WIr8 (I4/mmm) was studied in r2SCAN, where its elastic constant C33 equals 609.8 GPa, its elastic constant C44 equals 276.1 GPa, its polycrystalline Poisson's ratio ν (Hill average) equals 0.242, its polycrystalline longitudinal sound velocity equals 5.535 km/s, its transverse elastic wave velocity in the polycrystal equals 3.229 km/s and its Debye characteristic temperature from elastic data equals 438.9 K.
Pd2Se3 (R-3m) was studied in rVV10, where its elastic constant C33 equals 84.84 GPa, its elastic constant C44 equals 32.53 GPa and its polycrystalline Poisson's ratio ν (Hill average) equals 0.346.
Ag4Cu3Al (I4/mmm) (lattice fixed to that of Pt4Cu3Al) was studied in PBEsol, where its elastic constant C33 equals 191.4 GPa, its elastic constant C44 equals 101.5 GPa, its polycrystalline Poisson's ratio ν (Hill average) equals 0.402, its polycrystalline longitudinal sound velocity equals 4.917 km/s, its transverse elastic wave velocity in the polycrystal equals 1.993 km/s and its Debye characteristic temperature from elastic data equals 282.7 K.
Within PBEsol, IrNiSi (P4/nmm) is found to have an elastic constant C33 of 429.2 GPa, an elastic constant C44 of 71.13 GPa, a polycrystalline Poisson's ratio ν (Hill average) of 0.369, a polycrystalline longitudinal sound velocity of 5.364 km/s, a transverse elastic wave velocity in the polycrystal of 2.444 km/s and a Debye characteristic temperature from elastic data of 356.4 K.
ZrW2 (P63/mmc) was studied in HSE06, where its elastic constant C33 equals 361.4 GPa, its elastic constant C44 equals 80.45 GPa, its polycrystalline Poisson's ratio ν (Hill average) equals 0.315, its polycrystalline longitudinal sound velocity equals 5.098 km/s, its transverse elastic wave velocity in the polycrystal equals 2.651 km/s and its Debye characteristic temperature from elastic data equals 334.4 K.
Within HSE06, Ba4Mg3Cd (P4/mmm) is found to have an elastic constant C33 of 28.99 GPa, an elastic constant C44 of 17.50 GPa, a polycrystalline Poisson's ratio ν (Hill average) of 0.194, a polycrystalline longitudinal sound velocity of 3.062 km/s, a transverse elastic wave velocity in the polycrystal of 1.887 km/s and a Debye characteristic temperature from elastic data of 179.2 K.
Cs2ScI5 (P4/mmm) was studied in PBEsol, where its elastic constant C33 equals 34.34 GPa, its elastic constant C44 equals 2.69 GPa, its polycrystalline Poisson's ratio ν (Hill average) equals 0.306, its polycrystalline longitudinal sound velocity equals 1.934 km/s, its transverse elastic wave velocity in the polycrystal equals 1.022 km/s and its Debye characteristic temperature from elastic data equals 93.77 K.
Zr8Ru3Zn (P4/mmm) was studied in r2SCAN, where its elastic constant C33 equals 177.4 GPa, its elastic constant C44 equals 65.71 GPa, its polycrystalline Poisson's ratio ν (Hill average) equals 0.303, its polycrystalline longitudinal sound velocity equals 5.199 km/s, its transverse elastic wave velocity in the polycrystal equals 2.764 km/s and its Debye characteristic temperature from elastic data equals 342.1 K.
Within PBEsol, Zr3TaIn2C2 (P3m1) is found to have an elastic constant C33 of 239.1 GPa, an elastic constant C44 of 93.68 GPa, a polycrystalline Poisson's ratio ν (Hill average) of 0.237, a polycrystalline longitudinal sound velocity of 5.456 km/s, a transverse elastic wave velocity in the polycrystal of 3.203 km/s and a Debye characteristic temperature from elastic data of 409.9 K.
Within PBEsol, YCuC (P42/mmc) is found to have an elastic constant C33 of 195.4 GPa, an elastic constant C44 of 41.78 GPa, a polycrystalline Poisson's ratio ν (Hill average) of 0.308, a polycrystalline longitudinal sound velocity of 5.845 km/s, a transverse elastic wave velocity in the polycrystal of 3.080 km/s and a Debye characteristic temperature from elastic data of 412.1 K.
Within HSE06, Mg5Zr4 (I4/mmm) is found to have an elastic constant C33 of 82.33 GPa, an elastic constant C44 of 63.35 GPa, a polycrystalline Poisson's ratio ν (Hill average) of 0.249, a polycrystalline longitudinal sound velocity of 5.287 km/s, a transverse elastic wave velocity in the polycrystal of 3.057 km/s and a Debye characteristic temperature from elastic data of 356.5 K.
Within HSE12s, Mg5RhAg (P4/mmm) is found to have an elastic constant C33 of 69.75 GPa, an elastic constant C44 of 21.53 GPa, a polycrystalline Poisson's ratio ν (Hill average) of 0.336, a polycrystalline longitudinal sound velocity of 4.616 km/s, a transverse elastic wave velocity in the polycrystal of 2.294 km/s and a Debye characteristic temperature from elastic data of 283.2 K.
Within SG4, La2NOCl (P3m1) is found to have an elastic constant C33 of 84.88 GPa, an elastic constant C44 of 35.09 GPa, a polycrystalline Poisson's ratio ν (Hill average) of 0.300, a polycrystalline longitudinal sound velocity of 4.511 km/s, a transverse elastic wave velocity in the polycrystal of 2.412 km/s and a Debye characteristic temperature from elastic data of 294.2 K.
Ac2SeTeH2 (P-3m1) (lattice fixed to that of Ac2SeTeF2) was studied in HSE06, where its elastic constant C33 equals 91.33 GPa, its elastic constant C44 equals 36.94 GPa, its polycrystalline Poisson's ratio ν (Hill average) equals 0.203, its polycrystalline longitudinal sound velocity equals 3.669 km/s, its transverse elastic wave velocity in the polycrystal equals 2.239 km/s and its Debye characteristic temperature from elastic data equals 253.0 K.
Mo2CrTiN4 (P-3m1) was studied in HSE06, where its elastic constant C33 equals 792.8 GPa, its elastic constant C44 equals 226.0 GPa, its polycrystalline Poisson's ratio ν (Hill average) equals 0.221, its polycrystalline longitudinal sound velocity equals 9.097 km/s, its transverse elastic wave velocity in the polycrystal equals 5.446 km/s and its Debye characteristic temperature from elastic data equals 852.5 K.
CaAl2Te4 (P-42m) was studied in HSE06, where its elastic constant C33 equals 39.35 GPa, its elastic constant C44 equals 1.65 GPa and its polycrystalline Poisson's ratio ν (Hill average) equals 0.400.